Calculated properties

[LAK] B2 PdIn, (111) biaxial strain, ε = +1.5% (remark: doubtful): E_strained − E_unstrained = 3.125 meV per atom
[PBEsol] BaCu2O2 (space group I41/amd), (110) biaxial strain, ε = +1.5%: E_strained − E_unstrained = 2.003 meV per atom, mean in-plane stress σ_∥ (positive = tensile) = 1.553 GPa